DFT results

| Compound | Space group | System | Functional | Remark | Result | experiment |
|---|---|---|---|---|---|---|
| Sn on S's site in free-standing monolayer PdS2 (pentagonal) | - | - | r2SCAN+rVV10 | depends on the cell's size; a lower bound, as the guest's own compounds aren't counted; not checked against measurements | neutral-state formation energy at S-rich chemical potentials, with alpha-phase tin as the Sn source 1.20 eV; neutral-state formation energy at Pd-rich chemical potentials, with alpha-phase tin as the Sn source 0.88 eV | - |
| reaction MoCp2* + O* → Mo(cyclo[CCHCHCHCH])(Cp)* + OH* on Mo(110) | - | - | r2SCAN+rVV10//rev-vdW-DF2 | this method puts whole depositions too far uphill | ΔE_rxn (species adsorbed separately) 0.51 eV | - |
| amorphous SiO2 with 4.1 OH per nm² | - | tricarbonyl(trimethylenemethane)ruthenium adsorbed on a full inhibitor layer of benzotriazole (bound by benzotriazole + OH* → C6H4N3* + H2O; 2.1 per nm²), 1.45 nm² cell | transition-state theory on HSE06-D3(BJ)//r2SCAN+rVV10 | not checked against measurements; one patch of a glass that a learned potential made; the slab has a lower form; with estimated vibrations | Arrhenius desorption activation energy of the intact molecule at 250 °C 0.73 eV; base-10 logarithm of the rate constant for desorption of the intact molecule in s⁻¹ at 150 °C 8.8; base-10 logarithm of the rate constant for desorption of the intact molecule in s⁻¹ at 250 °C 10.5; base-10 logarithm of the rate constant for desorption of the intact molecule in s⁻¹ at 350 °C 11.6 | - |
| silicon-I | - | Os_{i} defect, net spin 1 μB at charge +1 and 2 μB at charge 0 | r²SCAN | this method missed its lab check | (+/0) defect level above the top of the valence band 0.13 eV; (+/0) defect level below the bottom of the conduction band 0.64 eV | Si (Fd-3m): defect level above the valence band 0.3 eV (for Os, donor, interstitial (uncertain)) |
| gas-phase reaction PH2(OH) → PH + H2O | - | - | transition-state theory on ωB97M-V//PBE0-D3(BJ) | not checked against measurements; the products need a change of spin | log10 k_uni (s⁻¹) in the high-pressure limit at 200 °C -16.6; log10 k_uni (s⁻¹) in the high-pressure limit at 300 °C -11.3; log10 k_uni (s⁻¹) in the high-pressure limit at 400 °C -7.6 | - |
| unsupported 6-cation-layer ZrO2 (001) slab cleaved from the centrosymmetric orthorhombic Pbcn phase | - | indexed on a 5.0 × 5.6 × 5.2 Å cell, with 1 H2O taken up on each face per 28 Å² cell | PBEsol on r2SCAN+rVV10 geometries | the same calculation in r2SCAN+rVV10 missed its lab check; the Pbcn crystal isn't quite a minimum; it may have no barrier to the lower form; only metastable | specific surface energy (mean of both faces, relative to the crystal and free H2O at 0 K) 0.7 J/m² | - |
| all-amorphous SiO2-on-InGaZnO4 stack | - | added Cl atom (bonded to 1 Si at 2.14 Å and 1 Ga at 2.57 Å with an angle of 112°; 0.6 Å into the amorphous InGaZnO4 from the interface) at an O vacancy with added Cl (charge +1; 0.6 Å into the amorphous InGaZnO4 from the interface) in a stack | HSE06 ΔSCF | atoms' shifts narrowly missed their lab check; one small model of the interface; includes a wider rearrangement of the stack | Cl 2p3/2 core-level binding energy referenced to the a-InGaZnO4 VBM (calibrated against one experimental line) 197.22 eV | - |
| oxygen vacancy in amorphous indium–gallium oxide (In:Ga atomic ratio 3:1) | - | 180-atom sample no. 2 | r2SCAN + transition-state theory | a learned potential made the glass; not checked against measurements | log₁₀ D_q (cm² s⁻¹), q = +2, at 100 °C -21.5; log₁₀ D_q (cm² s⁻¹), q = +2, at 200 °C -17.3; log₁₀ D_q (cm² s⁻¹), q = +2, at 300 °C -14.6; log₁₀ D_q (cm² s⁻¹), q = +2, at 400 °C -12.6 | - |
| gas-phase reaction Zr(NMe2)2(OiPr)2 → Zr(NMe2)2(OiPr) + OiPr | - | - | PBE0-D3(BJ) | not checked against measurements | bond-breaking enthalpy at 298 K 466.1 kJ mol⁻¹; reaction entropy change at 298 K, 1 bar 186 J/(mol K) | - |
| Ru(0001) (clean surface) | - | (diisopropylamino)silane adsorbed on a full inhibitor layer of aniline (bound by aniline → C6H6N* + ½ H2; 1.9 per nm²), less one molecule per cell,, 1.57 nm² cell | transition-state theory on optB88-vdW//r2SCAN+rVV10 | not checked against measurements; with estimated vibrations | Arrhenius desorption activation energy of the intact molecule at 250 °C 3.14 eV; base-10 logarithm of the rate constant for desorption of the intact molecule in s⁻¹ at 150 °C -19.4; base-10 logarithm of the rate constant for desorption of the intact molecule in s⁻¹ at 250 °C -12.2; base-10 logarithm of the rate constant for desorption of the intact molecule in s⁻¹ at 350 °C -7.4 | - |
| titanium disilicide | Fddd | vacancy-mediated Ni diffusion, on Ti's site, paired with a vacancy of Ti, axes a < b < c | RPBE on r2SCAN geometries | not checked against measurements | solute–vacancy binding energy (positive = attractive) 0.41 eV | - |
| monoclinic hafnium dioxide | P21/c | (Va_{O}–Sn_{Hf}) defect complex, on the O site with 3 Hf neighbours at a mean 2.08 Å, net spin 0 μB at charge 0 and 1 μB at charge -1 | r²SCAN | such energies were too low in their lab check | vertical absorption energy for exciting an electron from the defect at charge -1 to the conduction band 1.54 eV | - |
| Co on the Al site at the Σ3 (112)[1-10] symmetric tilt grain boundary of CsCl-type RuAl | - | 4.59 solute atoms per nm² | LDA + Landauer transport | the same calculation in r2SCAN missed its lab check on pure metals' clean boundaries; what a magnetic solute adds depends strongly on the functional; may not be converged | specific resistance of the spin-up channel 2.03 fΩ m²; spin-down areal resistance 4.26 fΩ m² | - |
| Zn-Ti codoped zincblende AlN with 4.17% and 4.17% of the cations replaced, respectively | - | stress-free, one quasi-random Al44Zn2Ti2N48 cell | r²SCAN | not checked against measurements | cell parameter a 4.389 Å | - |
| outward diffusion of H at the Al/Ni-terminated NiAl(110) surface | - | 1.4 H atoms/nm², from its most stable site 2.15 to 4.3 Å deep to that up to 2.15 Å deep | BEEF-vdW on rescaled rev-vdW-DF2 geometries | not checked against measurements | overall barrier height excluding zero-point energy 0.37 eV | - |
| YAG (yttrium aluminum garnet) | Ia-3d | Ru_{Al} defect, on the 16a site with 6 O neighbours at a mean 1.92 Å | r²SCAN | - | Bader charge on Ru for defect charge state q = +2 2.22 e; Bader charge on Ru for defect charge state q = +1 1.91 e; Bader charge on Ru for defect charge state q = 0 1.54 e; Bader charge on Ru for defect charge state q = -1 1.10 e | - |
| solution-phase reaction Br2 + In(OH)2(PH2)(H2O) → PH2Br + InBr(OH)2(H2O) (solvent: water) | - | undissociated molecules at 1 mol/L in pure water, no explicit solvent | PBE0-D3(BJ)/SMD//B3LYP-D4 | checked against only a few measurements | ΔG_rxn at 25 °C -189.8 kJ mol⁻¹ | - |
| gas-phase reaction BBr3(NH3) → BBr3 + NH3 | - | - | PBE0-D3(BJ) | - | B-N bond distance to the departing ligand in the reactant complex 1.600 Å; sum of Wiberg-Mayer bond orders to the leaving ligand 0.74; relaxed force constant of the breaking bond 237 N/m; total Bader charge of the departing ligand in the reactant complex 0.07 e; bond snapping energy (electronic, unrelaxed fragments) 219 kJ mol⁻¹ | - |
| the gas-phase reaction P(OEt)3 → P(OH)(OEt)2 + C2H4 | - | - | ωB97M(2)//PBE0-D3(BJ) | not checked against measurements | H_TS − H_reactants at 298 K, single step 250.5 kJ mol⁻¹ | - |
| TaHCp2(NH) adsorbed on N-terminated ε-TaN(10-11) | - | - | RPBE//rev-vdW-DF2 | the same calculation in rev-vdW-DF2 missed its lab check | formation energy relative to Ta(s), CH4(g), NH3(g) and H2(g) 10.78 eV | - |
| threefold-coordinated Ge atom with one dangling bond and three Ge neighbours, near the interface between Al2O3 and Ge(001) | - | 0.7 Å into the Ge from interface 1, the upper (001) face of Ge against Al2O3, total charge +1, reaction: Ge-H → bare Ge + H in a nearby bond | HISS | one path at one site in one model; the bonds that change differ from those named; an end point may not be fully relaxed; more than one step, with one saddle converged; not checked against measurements | energy of the transition state relative to the neutral passivated site alone and a hole at the valence edge of Ge 0.89 eV | - |
| adsorbate-free Pt(111) | - | one impact of a neutral 6.8 eV Xe atom, incident at 45° from the normal, on a line that passes 1.34 Å from Pt at the top and 1.03 Å from Pt at the top, slab at 0 K, depths below the host's highest atom, negative above it | r2SCAN molecular dynamics | one trajectory, not a mean | increase in potential energy at t = 133.1 fs 2.92 eV; increase in potential energy at t = 193.1 fs 2.17 eV; increase in potential energy at t = 250.3 fs 2.17 eV; increase in potential energy at t = 278.4 fs 1.92 eV; increase in potential energy at t = 335.1 fs 1.18 eV; increase in potential energy at t = 376.2 fs 0.85 eV | - |
| metallic rhodium | Fm-3m | random distribution of P on the Rh sublattice, 5.8 per 100 lattice sites | r2SCAN on PBEsol geometries | - | approximate percentage of the projected density of states at E_F on Rh atoms 100 %; approximate percentage of the projected density of states at E_F on P atoms 0.0 % | - |
| diamond (carbon) | - | C-vacancy-assisted migration of C-site B, path: the lowest for long-range travel, charge -2 | r²SCAN | the pair may not be bound; this method missed its lab check | pressure derivative of the migration barrier, dE_m/dP -0.3 Å^3; dE_m/dε for in-plane biaxial strain, (001) plane (ε > 0 in tension, min. over orientations) -8 meV/%; highest slope of migration energy vs. tensile biaxial strain in the (001) plane among hop orientations 54 meV/%; lowest (signed) strain coefficient of the migration energy among orientations, under uniaxial tension along [110] -148 meV/%; upper limit over orientations of the slope of hopping barrier versus tensile strain, uniaxial loading along [110] 141 meV/% | - |